Calculated properties

## isolated slab with 5 metal-atom layers built from bulk P21/c HfO<sub>2</sub> in the (111) orientation, 3 HCl(ads) per side per cell, cell area 49 Å²
LDA on r2SCAN+rVV10 geometries results
remark: not checked against measurements
surface energy per unit area (mean of both faces, relative to the crystal and free HCl at 0 K): -0.05 J/m2
E − E<sub>ref</sub> (ref.: bulk monoclinic P21/c with isolated HCl at 0 K): -14.8 meV per cation
adsorption energy per HCl relative to the bare film (negative if favorable): -1.711 eV

## CoSi<sub>2</sub> (cobalt silicide) in Fm-3m, no. 225, (311) face, outer planes as cut: Si/Co/Si/Si at depths of 0.0/0.4/0.8/1.6 Å
RPBE//rev-vdW-DF2 results
remark: not checked against measurements
surface energy per unit area: 1.81 J/m2

## a free-standing (201) film of 8 cation layers cut from antipolar orthorhombic (Pbca) ZrO2, indexed on a 10.1 × 5.3 × 5.1 Å cell, with 3 H2O taken up on each face per 75 Å² cell
r2SCAN on r2SCAN+rVV10 geometries results
remark: the same calculation in r2SCAN+rVV10 missed its lab check
surface energy per unit area (mean of both faces, relative to the crystal and free H2O at 0 K): 0.50 J/m2
adsorption energy per H<sub>2</sub>O relative to the bare film (negative if favorable): -1.615 eV

## isolated slab with 8 metal-atom layers built from bulk P21/c Hf<sub>0.5</sub>Zr<sub>0.5</sub>O<sub>2</sub> in the (010) orientation, Hf/Zr/Hf/Zr plane sequence, bare faces
one-shot HSE06 on r2SCAN+rVV10 orbitals and geometries results
remark: not checked against measurements
surface energy per unit area (mean of both faces): 1.38 J/m2
excess energy over the monoclinic bulk crystal (space group P21/c): 285.7 meV per cation

## a free-standing (110) film of 8 cation layers cut from cubic (fluorite, Fm-3m) CeO2, with 2 × (O replaced by 2 F) on each face per 42 Å² cell
r2SCAN+rVV10 results
remark: not checked against measurements
surface energy per unit area (mean of both faces, relative to the crystal and free HF and H2O at 0 K): -0.13 J/m2
energy relative to the bulk cubic (fluorite, Fm-3m) phase and free HF and H2O at 0 K: -42.9 meV per cation
total-energy change per oxygen atom of the bare film replaced by 2 F, with uptake of HF and release of H<sub>2</sub>O (exothermic if negative): -2.036 eV
vacuum-level difference ΔE<sub>vac</sub> between the two sides (absolute value): 0.00 eV
ionisation potential shift relative to the clean slab (measured from the bulk valence band maximum, averaged over the two faces): 3.94 eV

## MoSi<sub>2</sub> (molybdenum silicide) in I4/mmm, no. 139, (001) face, outer planes as cut: Si/Mo/Si/Si at depths of 0.0/1.3/2.6/3.9 Å, axes: 3.2 × 3.2 × 7.9 Å
optB88-vdW//rev-vdW-DF2 results
remark: not checked against measurements
surface energy per unit area: 2.27 J/m2

## Cu in Fm-3m, no. 225, (11 9 -1)-oriented surface, non-reconstructed, misoriented from the (110) plane
RPBE on rescaled PBEsol geometries results
remark: not checked against measurements
surface energy per unit area: 1.33 J/m2

## anatase TiO<sub>2</sub> (001) (bulk I41/amd, free-standing slab, 6 cation layers), 2×2 slab, coverage of 3 HF per 57 Å² on each face
r2SCAN+rVV10 results
remark: not checked against measurements
surface energy per unit area (mean of both faces, relative to the crystal and free HF at 0 K): -0.22 J/m2
adsorption energy per HF relative to the bare film (negative if favorable): -1.870 eV

## Rh in Fm-3m, no. 225, (331) face, non-reconstructed, misoriented from the (111) plane
LDA on rescaled PBEsol geometries results
remark: not checked against measurements
surface energy per unit area: 3.02 J/m2

## HfSi (hafnium silicide) in Pnma, no. 62, (101) face, outer planes as cut: Si/Si/HfSi/Hf at depths of 0.0/0.8/1.2/2.3 Å, axes: 6.9 × 3.8 × 5.2 Å
rev-vdW-DF2 results
remark: not checked against measurements
surface energy per unit area (at mid-range chemical potentials): 2.18 J/m2
surface energy per unit area (Si-poor limit): 2.38 J/m2
surface energy per unit area (Si-rich limit): 1.99 J/m2

## RhSi (rhodium silicide) in Pnma, no. 62, (110) face, outer planes as cut: Si/Si/Rh/Rh at depths of 0.0/0.4/0.8/0.9 Å, axes: 5.6 × 3.1 × 6.4 Å
optB88-vdW//rev-vdW-DF2 results
remark: not checked against measurements
surface energy per unit area (at mid-range chemical potentials): 1.88 J/m2

## V-Al compound VAl<sub>3</sub> in I4/mmm, no. 139, (101) face, outer planes as cut: Al/Al/Al/V at depths of 0.0/0.9/1.7/2.6 Å, axes: 3.8 × 3.8 × 8.3 Å
optB88-vdW//rev-vdW-DF2 results
remark: not checked against measurements
surface energy per unit area (at mid-range chemical potentials): 1.66 J/m2

## Ni-Al compound NiAl in Pm-3m, no. 221, (210) face, outer planes as cut: Al/Ni/Al/Ni at depths of 0.0/0.6/1.3/1.9 Å
rev-vdW-DF2 results
remark: not checked against measurements
surface energy per unit area (at mid-range chemical potentials): 1.97 J/m2
surface energy per unit area (Al-poor limit): 2.08 J/m2
surface energy per unit area (Al-rich limit): 1.85 J/m2

## IrSi (iridium silicide) in Pnma, no. 62, (201) face, outer planes as cut: IrSi/Ir/Si/Si at depths of 0.0/0.2/0.6/0.9 Å, axes: 5.6 × 3.3 × 6.3 Å
rev-vdW-DF2 results
remark: not checked against measurements
surface energy per unit area: 2.55 J/m2

## freestanding 6-cation-layer (100) slab cleaved from bulk C2/m β-Ga<sub>2</sub>O<sub>3</sub>, indexed with a = 12.2 Å, b = 3.0 Å, c = 5.8 Å, (2×1) slab, each surface with 4 adsorbed H<sub>2</sub>O per 35 Å²
one-shot HSE06 on r2SCAN+rVV10 orbitals and geometries results
remark: the same calculation in r2SCAN+rVV10 missed its lab check
surface energy per unit area (mean of both faces, relative to the crystal and free H2O at 0 K): -0.47 J/m2
adsorption energy per H<sub>2</sub>O relative to the bare film (negative if favorable): -0.559 eV

## Cu-Al compound CuAl in C2/m, no. 12, (111) face, outer planes as cut: Al2/Cu/AlCu/Cu at depths of 0.0/0.8/1.1/1.4 Å, axes: 12.1 × 4.1 × 6.9 Å
rev-vdW-DF2 results
remark: not checked against measurements
surface energy per unit area (at mid-range chemical potentials): 1.71 J/m2
surface energy per unit area (Al-poor limit): 1.74 J/m2
surface energy per unit area (Al-rich limit): 1.67 J/m2